DFT results

Formula; Space group; Case; Theory; Formation energy [eV]
CoNi₃Si₈; Pm3̄m; point defect Co_{Ni}⁰, 24-site supercell, all Δμ = 0 relative to the elemental phases; DFT (PBE); -0.59